free-standing (100) slab of monoclinic (P21/c) HfO2 with 12 cation layers, clean surface by one-shot HSE06 on r2SCAN+rVV10 orbitals and geometries (remark: this method missed its lab check; the k-mesh can miss a band edge) -> ionisation energy (from the bulk band edge, mean of both faces) 8.65 eV